Relaxed structures from a DFT study of Sb on As's site at the Ga core of the 90° Shockley partial in GaAs (F-43m)

They can include metastable forms and reference structures, such as a clean host or a free molecule. Learned potentials proposed many of the starting structures, and made any amorphous part.

The defect in the dipole's cell (As287Ga288Sb), relaxed in r2SCAN:
576
Lattice="19.6274 -19.6999 0.0151 21.968 19.6999 -0.0305 0 0 16.0337" pbc="T T T"
As 15.681 -13.535 0.008
As 22.622 -13.538 0.006
Ga 18.003 -12.71 0.01
As 10.981 -10.258 0.02
As 17.971 -10.25 0.007
Ga 20.291 -9.433 0.005
As 20.328 -6.974 0.006
As 27.201 -6.989 0
Ga 22.644 -6.151 0.002
Ga 29.505 -6.202 0.019
Ga 8.595 -6.118 0.012
Ga 15.71 -6.141 0.002
As 22.771 -3.69 0
As 29.563 -3.744 0.013
Ga 3.803 -2.863 0.013
Ga 25.088 -2.861 -0.007
As 18.544 -0.42 0.003
Ga 1.102 0.416 0.02
Ga 7.891 0.413 0.045
As 35.445 2.826 0.003
As 21.145 2.873 -0.003
As 14.355 2.996 -0.009
Ga 16.639 3.748 0.001
Ga 23.474 3.71 -0.006
Ga 37.757 3.709 -0.014
As 30.601 6.104 0.03
As 16.709 6.184 0.006
As 23.582 6.164 -0.003
Ga 19.002 6.99 -0.002
Ga 25.911 6.977 0.001
Ga 32.939 6.955 -0.003
As 12.132 9.409 -0.013
As 19.022 9.436 0.003
As 25.945 9.438 -0.003
Ga 14.428 10.202 0.026
Ga 21.318 10.264 -0.006
Ga 28.27 10.262 0.009
As 21.278 12.719 -0.01
As 28.244 12.727 -0.008
Ga 16.685 13.462 -0.009
Ga 23.58 13.544 -0.013
As 23.467 15.999 -0.023
Ga 18.845 16.798 -0.021
As 3.443 -0.413 0.075
Ga 30.586 3.62 0.085
As 14.402 12.641 0.068
Ga 31.872 -3.017 0.216
Ga 13.891 0.61 0.274
As 32.429 -0.627 0.724
Ga 11.641 0.597 1.307
As 34.722 -0.617 1.741
Sb 12.248 -3.547 1.834
Ga 12.18 -6.168 1.94
As 28.792 -0.474 1.949
Ga 24.331 0.428 1.933
As 10.968 2.926 1.893
Ga 8.702 7.011 1.943
As 16.981 -16.817 2.01
Ga 19.286 -15.985 2.014
As 19.17 -13.533 2.011
As 26.043 -13.503 1.987
Ga 14.474 -12.748 2.015
Ga 21.476 -12.714 2.008
As 14.468 -10.268 2.008
As 21.44 -10.259 2.006
As 28.305 -10.257 1.988
Ga 30.614 -9.51 2.001
Ga 9.805 -9.408 2.029
Ga 16.803 -9.436 2.013
Ga 23.741 -9.432 2.006
As 30.605 -7.082 2.008
As 16.847 -6.967 2.018
As 23.77 -6.979 2.005
As 9.812 -6.926 2.016
Ga 26.075 -6.173 2.001
Ga 19.183 -6.15 2.012
As 5.02 -3.666 2.025
As 19.317 -3.69 2.017
As 26.169 -3.716 1.998
Ga 35.104 -3.037 2.007
Ga 21.651 -2.856 2.002
Ga 28.472 -2.931 2.013
Ga 14.813 -2.764 1.985
As 21.979 -0.408 1.985
Ga 17.527 0.432 2.038
Ga 39.27 0.43 1.97
As 4.235 2.873 1.997
As 17.727 2.883 2.006
As 24.638 2.874 1.987
Ga 34.155 3.574 2.008
Ga 20.028 3.707 2.005
Ga 27.008 3.67 1.997
Ga 6.488 3.757 1.959
Ga 13.21 3.817 1.97
As 27.085 6.137 2
As 34.102 6.073 1.994
As 13.269 6.236 2.001
As 20.131 6.16 2.003
Ga 29.432 6.938 2.04
Ga 15.573 6.982 2.01
Ga 22.438 6.991 2.003
As 15.58 9.418 2.026
As 22.472 9.448 2.001
As 29.453 9.421 2.014
Ga 17.869 10.239 2.008
Ga 24.786 10.274 2.001
As 17.829 12.686 2.007
As 24.759 12.734 1.995
Ga 20.113 13.522 1.996
Ga 27.078 13.573 2
As 20 15.976 1.983
Ga 22.279 16.816 1.979
As 21.954 19.273 1.984
Ga 32.889 -6.305 2.115
Ga 7.339 -2.781 2.058
As 15.242 -0.359 2.07
Ga 4.645 0.425 2.063
As 31.708 2.772 2.138
As 32.853 -3.873 2.239
As 7.031 -0.329 2.197
Ga 31.035 0.398 2.454
As 11.746 -0.339 3.658
As 38.072 -0.431 3.912
Ga 27.648 0.407 3.903
Ga 35.69 0.415 3.879
Ga 9.856 3.803 3.921
As 9.845 6.234 3.939
As 20.438 -16.823 4.016
Ga 22.73 -15.994 4.019
As 15.678 -13.546 4.014
As 22.618 -13.543 4.013
Ga 18.001 -12.719 4.013
Ga 24.909 -12.721 4.006
As 10.982 -10.266 4.026
As 17.973 -10.26 4.012
As 24.865 -10.274 4.007
Ga 27.16 -9.478 3.997
Ga 13.313 -9.406 4.015
Ga 20.292 -9.44 4.01
As 20.331 -6.983 4.01
As 27.158 -7.044 4.005
As 13.334 -6.926 3.996
Ga 29.467 -6.335 4.011
Ga 22.643 -6.152 4.007
Ga 15.688 -6.111 4.018
Ga 8.672 -6.003 4.03
As 29.461 -3.919 4.001
As 36.234 -3.77 4.031
As 22.767 -3.696 4.004
As 15.819 -3.642 4.048
As 8.664 -3.49 4.049
Ga 3.778 -2.875 4.018
Ga 25.079 -2.873 3.999
Ga 18.191 -2.848 4.031
Ga 11.122 -2.712 4.015
As 3.44 -0.42 4.015
As 25.351 -0.42 3.974
Ga 1.124 0.422 3.993
Ga 20.884 0.423 4.026
As 28.15 2.83 4.025
As 14.285 2.874 3.959
As 21.16 2.875 4.005
As 35.415 2.857 3.995
As 7.571 3.001 3.986
Ga 16.581 3.686 4.004
Ga 23.489 3.706 3.997
Ga 37.754 3.698 3.977
As 16.681 6.14 4.013
As 23.597 6.167 4.001
Ga 32.941 6.943 4.009
Ga 12.135 7.016 4.003
Ga 18.98 6.962 4.007
Ga 25.926 6.99 4.002
As 12.128 9.443 4.009
As 19.01 9.414 4.007
As 25.968 9.459 4.001
Ga 14.437 10.192 4.038
Ga 21.307 10.251 4.005
Ga 28.299 10.302 4.01
As 21.269 12.706 4
As 28.303 12.787 3.999
Ga 16.686 13.48 4.019
Ga 23.57 13.533 3.996
As 23.45 15.987 3.986
Ga 18.847 16.817 3.979
As 18.539 -0.403 4.08
Ga 14.054 0.401 4.056
Ga 30.57 3.612 4.133
As 30.596 6.097 4.073
As 14.421 12.621 4.079
Ga 31.67 -3.044 4.243
Ga 8.069 0.612 4.291
As 31.156 -0.639 4.771
Ga 10.305 0.627 5.34
As 28.853 -0.622 5.762
As 34.775 -0.481 5.926
Ga 39.247 0.419 5.926
As 10.936 2.944 5.912
As 16.959 -16.826 6.015
Ga 19.271 -15.997 6.018
As 19.161 -13.541 6.02
As 26.043 -13.503 6.023
Ga 14.512 -12.709 6.021
Ga 21.469 -12.723 6.018
As 21.432 -10.267 6.017
As 28.307 -10.259 6.001
As 14.492 -10.245 6.013
Ga 30.609 -9.485 6.03
Ga 9.819 -9.393 6.029
Ga 16.82 -9.424 6.016
Ga 23.733 -9.443 6.009
As 30.603 -7.055 6.038
As 16.859 -6.964 6.011
As 23.757 -6.993 6.013
As 9.828 -6.901 6.03
Ga 19.194 -6.152 6.015
Ga 26.061 -6.202 6.011
Ga 12.174 -6.051 6.007
As 26.13 -3.756 6.011
As 4.981 -3.7 6.02
As 19.338 -3.697 6.019
As 12.231 -3.56 6.038
Ga 28.428 -3.026 5.986
Ga 21.667 -2.862 6.015
Ga 35.077 -2.945 6.017
Ga 7.281 -2.811 6.024
As 21.997 -0.415 6.021
Ga 24.312 0.441 6
As 4.232 2.878 6.011
As 17.698 2.867 6.013
As 24.623 2.886 6.01
Ga 13.231 3.717 5.973
Ga 20.015 3.688 6.005
Ga 26.978 3.702 6.002
Ga 34.235 3.69 6.038
Ga 6.497 3.757 6.017
As 20.123 6.147 6.01
As 13.256 6.166 5.992
As 27.078 6.162 6.014
As 34.156 6.152 6.011
Ga 8.707 7.002 5.962
Ga 15.554 6.959 6.019
Ga 22.433 6.977 6.005
Ga 29.421 6.975 6.049
As 15.573 9.4 6.039
As 22.467 9.434 6.007
As 29.457 9.452 6.022
Ga 17.867 10.219 6.012
Ga 24.781 10.257 6.005
As 17.837 12.665 6.01
As 24.747 12.716 5.999
Ga 20.114 13.528 6.001
Ga 27.062 13.547 5.998
As 20.001 15.986 5.988
Ga 22.282 16.826 5.988
As 21.971 19.285 5.962
Ga 32.898 -6.293 6.092
Ga 14.649 -2.773 6.058
As 6.744 -0.398 6.094
Ga 4.465 0.416 6.054
Ga 17.333 0.421 6.073
As 32.866 -3.859 6.172
As 14.939 -0.326 6.202
As 31.908 2.825 6.152
Ga 32.55 0.443 6.46
As 10.194 -0.383 7.641
Ga 10.813 -2.77 7.929
As 25.513 -0.419 7.94
Ga 27.903 0.42 7.898
Ga 35.928 0.39 7.881
Ga 9.868 3.782 7.931
As 20.429 -16.825 8.025
Ga 22.721 -15.995 8.024
As 15.683 -13.535 8.028
As 22.623 -13.538 8.022
Ga 18.004 -12.71 8.027
Ga 24.905 -12.678 8.014
As 10.982 -10.25 8.038
As 17.973 -10.25 8.025
As 24.878 -10.234 8.015
Ga 13.317 -9.415 8.014
Ga 20.292 -9.434 8.023
Ga 27.182 -9.436 8.004
As 20.329 -6.976 8.024
As 27.202 -6.988 8.015
As 13.357 -6.942 7.989
Ga 22.646 -6.151 8.02
Ga 29.505 -6.201 8.035
Ga 8.594 -6.11 8.035
Ga 15.707 -6.138 8.017
As 36.224 -3.796 8.004
As 8.498 -3.654 8.035
As 15.837 -3.682 8.013
As 22.775 -3.691 8.022
As 29.564 -3.743 8.029
Ga 3.796 -2.865 8.033
Ga 18.198 -2.867 8.019
Ga 25.091 -2.861 8.012
As 18.539 -0.422 8.02
As 38.223 -0.438 7.963
Ga 1.099 0.416 8.036
Ga 20.859 0.423 8.003
As 35.445 2.826 8.02
As 7.627 2.883 7.998
As 21.144 2.872 8.014
As 28.187 2.86 7.983
As 14.359 3.001 8.009
Ga 16.642 3.75 8.018
Ga 23.473 3.71 8.011
Ga 37.758 3.708 8.004
As 30.603 6.108 8.047
As 9.837 6.213 7.964
As 16.71 6.185 8.023
As 23.583 6.164 8.015
Ga 12.137 6.981 7.994
Ga 19.003 6.99 8.016
Ga 25.912 6.979 8.019
Ga 32.94 6.961 8.016
As 12.132 9.411 8.004
As 19.022 9.436 8.02
As 25.947 9.439 8.015
Ga 14.428 10.203 8.043
Ga 21.318 10.264 8.011
Ga 28.272 10.264 8.027
As 21.277 12.718 8.007
As 28.245 12.728 8.011
Ga 16.685 13.462 8.007
Ga 23.579 13.543 8.004
As 23.462 15.998 7.995
Ga 18.844 16.797 7.995
As 3.439 -0.414 8.092
Ga 7.904 0.401 8.074
Ga 30.588 3.623 8.102
As 14.402 12.642 8.085
Ga 31.873 -3.016 8.232
Ga 13.888 0.619 8.288
As 32.429 -0.627 8.741
Ga 11.642 0.612 9.321
As 34.722 -0.617 9.758
As 12.245 -3.567 9.866
Ga 24.331 0.429 9.95
As 10.968 2.935 9.912
As 16.982 -16.819 10.026
Ga 19.286 -15.985 10.03
As 19.172 -13.533 10.027
As 26.043 -13.502 10.003
Ga 14.474 -12.744 10.031
Ga 21.477 -12.715 10.024
As 14.469 -10.262 10.024
As 21.442 -10.26 10.023
As 28.303 -10.252 10.005
Ga 30.614 -9.508 10.018
Ga 9.818 -9.385 10.046
Ga 16.804 -9.432 10.03
Ga 23.743 -9.432 10.022
As 30.605 -7.081 10.025
As 16.844 -6.963 10.035
As 23.773 -6.981 10.022
As 9.829 -6.893 10.033
Ga 19.181 -6.151 10.029
Ga 26.077 -6.173 10.018
Ga 12.181 -6.049 9.96
As 5.016 -3.668 10.042
As 19.312 -3.691 10.035
As 26.174 -3.717 10.015
Ga 35.104 -3.036 10.024
Ga 21.649 -2.856 10.019
Ga 28.475 -2.931 10.03
Ga 14.69 -2.807 9.997
As 28.794 -0.473 9.966
As 21.977 -0.408 10.003
Ga 39.267 0.429 9.986
As 4.234 2.874 10.013
As 17.717 2.868 10.022
As 24.639 2.875 10.005
Ga 34.156 3.576 10.024
Ga 20.02 3.698 10.021
Ga 27.01 3.673 10.014
Ga 6.487 3.758 9.974
Ga 13.211 3.82 9.987
As 27.089 6.142 10.017
As 34.103 6.076 10.011
As 13.269 6.239 10.019
As 20.128 6.154 10.02
Ga 8.699 7.018 9.961
Ga 15.573 6.983 10.028
Ga 22.435 6.988 10.019
As 15.579 9.418 10.043
As 22.471 9.445 10.018
As 29.463 9.435 10.031
Ga 17.868 10.238 10.025
Ga 24.785 10.272 10.018
As 17.828 12.686 10.023
As 24.757 12.733 10.012
Ga 20.112 13.522 10.012
Ga 27.075 13.572 10.017
As 19.996 15.975 9.999
Ga 22.273 16.816 9.996
As 21.951 19.272 10
Ga 32.89 -6.304 10.132
Ga 7.338 -2.791 10.08
As 15.212 -0.397 10.079
Ga 4.639 0.425 10.079
Ga 17.503 0.411 10.05
Ga 29.437 6.948 10.057
As 7.021 -0.337 10.215
As 31.709 2.774 10.155
As 32.854 -3.873 10.256
Ga 31.037 0.399 10.471
As 11.754 -0.359 11.648
Ga 11.193 -2.751 11.912
As 38.072 -0.431 11.93
Ga 27.649 0.408 11.92
Ga 35.69 0.414 11.896
Ga 9.853 3.811 11.936
As 20.437 -16.823 12.033
Ga 22.728 -15.993 12.035
As 15.68 -13.549 12.026
As 22.617 -13.543 12.029
Ga 18.002 -12.719 12.029
Ga 24.908 -12.719 12.022
As 10.983 -10.261 12.042
As 17.975 -10.26 12.027
As 24.865 -10.273 12.024
Ga 27.159 -9.476 12.015
Ga 13.308 -9.388 12.02
Ga 20.294 -9.441 12.026
As 20.332 -6.984 12.026
As 27.159 -7.043 12.023
As 13.326 -6.899 11.999
Ga 29.468 -6.334 12.029
Ga 22.645 -6.153 12.023
Ga 15.684 -6.108 12.038
Ga 8.671 -5.996 12.042
As 29.463 -3.919 12.018
As 36.233 -3.77 12.048
As 22.771 -3.698 12.017
As 15.782 -3.642 12.049
As 8.693 -3.489 12.046
Ga 3.768 -2.876 12.029
Ga 25.082 -2.874 12.013
Ga 18.166 -2.848 12.035
As 3.433 -0.421 12.03
As 25.352 -0.42 11.99
Ga 1.119 0.422 12.009
Ga 20.876 0.422 12.04
As 28.151 2.831 12.041
As 14.285 2.869 11.974
As 21.156 2.873 12.021
As 35.415 2.857 12.012
As 7.569 3.005 12.002
Ga 16.58 3.682 12.02
Ga 23.487 3.705 12.013
Ga 37.755 3.695 11.992
As 16.68 6.137 12.029
As 9.842 6.241 11.956
As 23.596 6.166 12.017
Ga 32.942 6.946 12.024
Ga 12.135 7.017 12.02
Ga 18.979 6.959 12.023
Ga 25.926 6.99 12.018
As 12.127 9.444 12.026
As 19.009 9.412 12.024
As 25.969 9.459 12.017
Ga 21.305 10.249 12.021
Ga 28.3 10.304 12.026
As 21.267 12.704 12.016
As 28.304 12.788 12.015
Ga 16.686 13.48 12.036
Ga 23.568 13.532 12.012
As 23.443 15.985 12
Ga 18.846 16.817 11.997
As 18.527 -0.405 12.094
Ga 14.053 0.396 12.067
Ga 30.571 3.614 12.149
As 30.597 6.1 12.089
Ga 14.437 10.192 12.055
As 14.42 12.621 12.096
Ga 31.671 -3.044 12.26
Ga 8.06 0.615 12.294
As 31.156 -0.639 12.787
Ga 10.301 0.619 13.324
As 28.854 -0.621 13.779
As 34.776 -0.481 13.944
Ga 39.247 0.418 13.944
As 10.937 2.935 13.914
As 16.958 -16.826 14.031
Ga 19.271 -15.997 14.035
As 19.161 -13.541 14.037
As 26.041 -13.499 14.04
Ga 14.513 -12.713 14.029
Ga 21.469 -12.723 14.036
As 14.493 -10.25 14.011
As 21.432 -10.267 14.034
As 28.307 -10.258 14.019
Ga 30.609 -9.485 14.047
Ga 9.818 -9.395 14.047
Ga 16.821 -9.425 14.029
Ga 23.733 -9.443 14.026
As 16.859 -6.965 14.026
As 23.757 -6.993 14.03
As 9.826 -6.903 14.042
Ga 19.194 -6.152 14.028
Ga 26.061 -6.202 14.028
Ga 12.172 -6.056 14.023
As 26.131 -3.755 14.028
As 4.977 -3.7 14.023
As 19.337 -3.697 14.017
As 12.221 -3.565 13.993
Ga 28.428 -3.026 14.003
Ga 21.667 -2.862 14.022
Ga 35.077 -2.945 14.035
Ga 7.276 -2.811 14.017
As 21.995 -0.415 14.034
Ga 24.311 0.441 14.014
As 4.229 2.879 14.027
As 17.696 2.864 14.03
As 24.623 2.885 14.025
Ga 13.231 3.714 13.986
Ga 20.013 3.687 14.023
Ga 26.977 3.701 14.018
Ga 6.492 3.762 14.03
As 20.122 6.146 14.026
As 13.256 6.163 14.007
As 27.077 6.161 14.03
As 34.156 6.151 14.026
Ga 8.707 7.003 13.98
Ga 15.553 6.957 14.034
Ga 22.433 6.976 14.021
As 22.467 9.434 14.023
As 29.456 9.451 14.039
Ga 17.866 10.219 14.028
Ga 24.781 10.257 14.021
As 17.837 12.665 14.027
As 24.746 12.715 14.015
Ga 20.113 13.528 14.018
Ga 27.061 13.547 14.012
As 20.001 15.986 14.005
Ga 22.282 16.826 14.006
As 21.971 19.285 13.98
As 30.603 -7.054 14.056
Ga 32.898 -6.293 14.11
Ga 14.642 -2.779 14.076
As 6.74 -0.397 14.1
Ga 4.461 0.416 14.066
Ga 17.329 0.419 14.092
Ga 34.235 3.689 14.053
Ga 29.421 6.974 14.065
As 15.573 9.399 14.055
As 32.866 -3.859 14.19
As 14.934 -0.331 14.217
As 31.908 2.824 14.168
Ga 32.55 0.443 14.477
As 10.181 -0.346 15.63
Ga 10.741 -2.728 15.823
Ga 27.902 0.419 15.914
Ga 35.929 0.39 15.899
Ga 9.871 3.77 15.94
As 20.429 -16.825 16.042
Ga 22.72 -15.995 16.042
Ga 24.904 -12.677 16.032
As 24.877 -10.234 16.033
Ga 13.324 -9.441 16.016
Ga 27.181 -9.437 16.022
As 13.368 -6.979 15.988
As 36.225 -3.797 16.022
As 8.468 -3.659 16.03
As 15.87 -3.682 16.015
Ga 18.219 -2.868 16.022
As 25.511 -0.419 15.956
As 38.223 -0.438 15.981
Ga 20.861 0.424 16.017
As 7.623 2.889 16.011
As 28.186 2.858 16
As 9.839 6.204 15.978
Ga 12.137 6.977 16.009
